Computed values

| Formula | Symmetry | System | Functional | Remark | Result |
|---|---|---|---|---|---|
| melt-quenched amorphous O0.6Ga0.4 | - | point defect Cu_Ga, mean across sites | HSE06 | this method missed its lab check; a learned potential made the glass | vertical CTL (-2 → -1) depth from the CBM 1.51 eV |
| Ba5Au2Ga intermetallic | I4/mcm, #140 | 197Au Mössbauer effect | r2SCAN | - | ΔEQ(Au) 1.93 mm/s; electric field gradient Vzz at Au 16.1 ×10²¹ V/m²; Au quadrupolar asymmetry parameter ηQ 0.91 |
| MnFe2Rh9 | P4/mmm | - | r2SCAN + SOC | - | MAE/V -0.89 MJ/m³; magnetocrystalline anisotropy (MCA) -0.30 meV per magnetic atom |
| LN-type ZnTiO3 | - | point defect Vac_Ti | r2SCAN with HSE06 band edges | - | number of singly occupied orbitals in the +4 charge state 2; number of singly occupied orbitals in the 0 charge state 0.00 |
| zirconium cobalt hydride (ZrCoH3) | Cmcm, #63 | - | r2SCAN + SOC | - | μ_orb of Zr (spins ∥ [0.46 0.49 1]) 0.000 μB; μ_orb of Co (spins ∥ [0.46 0.49 1]) 0.057 μB; μ_orb of Zr (spins ∥ [0.44 −0.39 1]) 0.002 μB; μ_orb of Co (spins ∥ [0.44 −0.39 1]) 0.051 μB |
| Fe5Co3 intermetallic | Pmmm, #47 | - | r2SCAN + SOC | - | MAE/V 0.036 MJ/m³; magnetocrystalline anisotropy (MCA) 0.0026 meV per magnetic atom; μ₀H_K 0.037 T; hardness parameter κ 0.09; theoretical (BH)_max 71 kJ/m³ |
| LaAu2Ga2Sn intermetallic | P-3m1, #164 | - | r2SCAN | - | electric field gradient Vzz at Au 13.3 ×10²¹ V/m²; Au quadrupolar asymmetry parameter ηQ 0.00 |
| a-AlO1.29N0.14–1L-WSe2 interface | - | - | r2SCAN | a learned potential made the glass; this method failed its lab check | ρ (insulator) 3.122 g cm⁻³; relative permittivity of the insulating film at optical frequencies 2.936 |